First-principles data

crystal	space group	theory	result
KLiAgCl3	P21/m	r2SCAN+rVV10	shortest Li–Cl bond length 2.36 angstrom; shortest Ag–Cl bond length 2.66 angstrom; shortest K–Cl bond length 3.09 angstrom
Mn2MgS4	#74	DFT-r2SCAN	shortest Mn–S bond length 2.38 angstrom; shortest Mg–S bond length 2.56 angstrom
YLa2Te4	#122	r2SCAN+rVV10	shortest Y–Te bond length 3.13 angstrom; shortest La–Te bond length 3.21 angstrom
PaCr2TlO8	#12	DFT-r2SCAN	shortest Cr–O bond length 1.59 angstrom; shortest Pa–O bond length 2.13 angstrom; shortest Tl–O bond length 2.99 angstrom
Sc4PtAu2Zn	R-3m	DFT-r2SCAN	shortest Sc–Au bond length 2.80 angstrom; shortest Sc–Pt bond length 2.80 angstrom; shortest Sc–Zn bond length 2.94 angstrom
PtZrSb	#62	DFT-r2SCAN	shortest Pt–Sb bond length 2.66 angstrom; shortest Zr–Pt bond length 2.90 angstrom
Li6CaI8	Fm-3m	r2SCAN+rVV10	shortest Li–I bond length 3.01 angstrom; shortest Ca–I bond length 3.08 angstrom
ordered K0.5Na1.5CuAs	#6	DFT-r2SCAN	shortest Cu–As bond length 2.32 angstrom; shortest Na–As bond length 3.02 angstrom; closest Na–Na contact distance 3.13 angstrom; shortest K–Na bond length 3.21 angstrom